{"formula": "LiBeN", "sg": "P2_1/c, No. 14", "case": "(001) face, 11.8 Å film", "xc": "r²SCAN", "ionisation energy [eV]": 5.1}
{"formula": "FePt2Ni", "sg": "I-4m2", "case": "(100) surface, 9.3 Å film", "xc": "AM05", "electron work function [eV]": 4.8}
{"formula": "Ba3Ir4Ge16", "sg": "Fmmm, No. 69", "case": "strontium substituting for barium (SrBa) (18-fold site), 1 in 6", "xc": "GGA-PBEsol", "ΔE_sub [eV]": 0.3}
{"formula": "beta-Ta2N", "case": "bromine substituting for nitrogen (BrN) (site 1 of 2), 1 in 9", "xc": "HSE", "density of states N(E) averaged over approximately EF ± 0.4 eV [states/eV per atom]": 0.400}
{"formula": "BaPtCu", "sg": "P-6m2, No. 187", "case": "gold substituting for platinum (AuPt), 1 in 8", "xc": "r2SCAN+rVV10", "ΔE_sub [eV]": 0.1}
{"formula": "Cu8Sb", "sg": "I4/mmm, No. 139", "case": "(110) face, 11.0 Å film", "xc": "GGA-PBEsol", "density of states N(E) averaged over approximately EF ± 0.2 eV [states/eV per atom]": 0.311}
{"formula": "MgPb2SSe2", "sg": "Imm2, No. 44", "case": "(010) face, 8.8 Å film", "xc": "HISS", "CBM depth below vacuum [eV]": 3.3}
{"formula": "CaMg11Pd", "sg": "P-1, No. 2", "case": "neutral helium interstitial (He_i), 26-atom cell, from the pure elements", "xc": "GGA-PBEsol", "defect formation energy [eV]": 1.3}
{"formula": "Ti4MoN4", "sg": "I4/m, No. 87", "case": "(001) face, 8.4 Å film", "xc": "r²SCAN", "specific surface energy [J/m^2]": 1.7}
{"formula": "V4Ru4Ni5", "sg": "I4/m, No. 87", "case": "(100) face, 9.2 Å film", "xc": "PET-OMat-S (machine-learned potential)", "specific surface energy [J/m^2]": 2.8}
{"formula": "InGa7Te2Se6", "sg": "P1, No. 1", "xc": "GW (G0W0 from r2SCAN)", "calculated widest gap in the density of states around EF [eV]": 1.205, "calculated occupied-unoccupied gap [eV]": 1.205}
{"formula": "KICl2", "sg": "C2/c", "case": "(001) surface, 17.3 Å film", "xc": "SG4", "specific surface energy [J/m^2]": 0.0}
{"formula": "SnTaO3", "sg": "C2, No. 5", "xc": "HSE12", "calculated direct gap Eg,dir [eV]": 0.333}
{"formula": "RaCdSbF", "sg": "P4/nmm", "case": "neutral Sb-on-Cd antisite, 32-atom cell", "xc": "GGA-PBEsol", "calculated widest gap in the density of states around EF [eV]": 0.261, "calculated occupied-unoccupied gap [eV]": 0.000}
{"formula": "TiW2NbO8", "sg": "Cmm2, No. 35", "case": "(010) face, 6.9 Å film", "xc": "GGA-PBEsol", "specific surface energy [J/m^2]": 1.2}
{"formula": "MgZnHg2SeTe3", "sg": "Pmm2, No. 25", "xc": "HSEsol", "calculated bandgap energy [eV]": 1.0}
{"formula": "BaPdP", "sg": "I4_1md, No. 109", "case": "(110) face, 12.4 Å film", "xc": "SCAN+rVV10", "density of states N(E) averaged over approximately EF ± 0.2 eV [states/eV per atom]": 0.528}
{"formula": "Ba2TiRuO6", "sg": "Cmmm", "case": "La substituting for Ba, 1 in 6", "xc": "r2SCAN+D3(BJ)", "remark": "doubtful: it includes the strain energy of another functional's geometry", "ΔE_sub [eV]": -2.0}
{"formula": "In2PSb", "sg": "Cm, No. 8", "case": "(010) face, 6.6 Å film", "xc": "GGA-PBEsol", "CBM depth below vacuum [eV]": 4.6}
{"formula": "HfTi3Ni3Si5", "sg": "Pm, No. 6", "xc": "HSE", "density of states N(E) averaged over approximately EF ± 0.4 eV [states/eV per atom]": 0.467}
{"formula": "Nb2GaC", "sg": "R-3m, No. 166", "case": "indium substituting for gallium (InGa), 1 in 7", "xc": "HSE", "density of states N(E) averaged over approximately EF ± 0.4 eV [states/eV per atom]": 0.375}
{"formula": "Sn2Si3", "sg": "I-4m2, No. 119", "case": "neutral silicon monovacancy (VSi) (site 3 of 3), 30-atom cell, Si-rich", "xc": "r²SCAN", "defect formation energy [eV]": 1.9}
{"formula": "Li2Sb", "sg": "P31c, No. 159", "case": "copper substituting for lithium (CuLi) (13-fold site), 1 in 36", "xc": "MACE-MPA-0 (machine-learned potential)", "ΔE_sub [eV]": 1.3}
{"formula": "Sn3GeSSe7", "sg": "Cm", "case": "P substituting for Se (site 6 of 7), 1 in 21", "xc": "DFT-LDA", "remark": "doubtful: it includes the strain energy of another functional's geometry", "ΔE_sub [eV]": 1.5}
{"formula": "Ta2W2MoRu5", "sg": "P2/m, No. 10", "case": "neutral molybdenum-on-ruthenium antisite defect (MoRu) (next to 6 Ru, 4 Ta and 4 W), 30-atom cell", "xc": "HSE", "density of states N(E) averaged over approximately EF ± 0.4 eV [states/eV per atom]": 0.263}
{"formula": "ScIn3GaN5", "sg": "R3m, No. 160", "case": "(11-20) face, 5.2 Å film", "xc": "r²SCAN", "CBM depth below vacuum [eV]": 4.0}
{"formula": "Cr2Mn3Al", "sg": "P4/mmm, No. 123", "case": "(101) face, 10.6 Å film", "xc": "GGA-PBEsol", "remark": "doubtful", "magnetic moment [Bohr magnetons per atom]": 0.3}
{"formula": "NaLiTe", "sg": "P-62m", "case": "Bi substituting for Te (next to 6 Li and 3 Na), 1 in 9", "xc": "LAK", "total spin magnetic moment of the cell [μB]": 1, "highest spin magnetic moment among all atomic sites [μB]": 0.292}
{"formula": "Ta3Al2C", "sg": "P4132", "case": "(001) surface, 5.3 Å film", "xc": "WC", "electron work function [eV]": 4.0}
{"formula": "Ti4Ta3VN4", "sg": "I4mm, No. 107", "xc": "r²SCAN", "cell volume per atom [Å^3/atom]": 12}
{"formula": "Sn3Ge5Si4", "sg": "Cm, No. 8", "case": "carbon substituting for germanium (CGe) (site 5 of 5), 1 in 15", "xc": "TM", "remark": "doubtful: it includes the strain energy of another functional's geometry", "ΔE_sub [eV]": 1.7}
{"formula": "Co5PdNi6", "sg": "Cmmm, No. 65", "case": "neutral cobalt monovacancy (VCo) (site 2 of 3), 36-atom cell, from the pure elements", "xc": "PET-OMat-S (machine-learned potential)", "defect formation energy [eV]": 1.5}